Computed values

compound & space group & case & functional & remark & result \\
\hline
triclinic ordered Zr₀.₇₅Ti₀.₂₅S₂ & P1, #1 & - & r²SCAN & - & maximum zone-centre phonon frequency ω_max of the modelled cell 398.6 cm^-1; alloy formation enthalpy from the P21/c parent compounds TiS₂ and ZrS₂ 13.20 meV/atom \\
trigonal ScRbGeCl₆ & P312, #149 & biaxial ε_∥ = -2.25%, (101̄0) plane & PBEsol & - & computed band-gap energy 3.1 eV \\
monoclinic N₂Te₃O₂ & C2/c, #15 & - & HSE06+D3(BJ) & - & computed band-gap energy 0.0 eV \\
rhombohedral YBaB₂O₆ & R3̄, #148 & - & rMS-RPBEl & doubtful: the average over energy may be far from the value at the Fermi level itself, and can even change the other way & mean density of states in a window of roughly ±0.2 eV centred on E_F 0.891 states/eV per atom \\